Q: What does PBEsol give for perovskite-type SrTiO3 in which barium replaces 4 of the strontium atoms in 8 formula units (one quasi-random cell, (110) film at +2% biaxial strain, space group Cc, pseudocubic axes a ≤ b) (remark: the same calculation in r2SCAN+rVV10 missed its lab check; for one orientation of the dopants; the cell is polar, so this may be a frozen ferroelectric's response; r2SCAN+rVV10 missed a lab check of how strain shifts anatase's soft mode; omits the quantum motion that keeps real SrTiO3 non-polar)?
A: The soft phonon frequency for polarization along a is 127 1/cm, the soft TO mode frequency for E ∥ b is 127 1/cm, the soft phonon frequency for polarization along c is 80 1/cm, the relative contribution of the soft mode to the lattice dielectric constant along a is 0.14, the soft-mode fraction of the ionic dielectric tensor component ε_ion,bb is 0.14 and the c-axis soft-mode contribution normalized to the c-axis ionic dielectric constant is 0.14.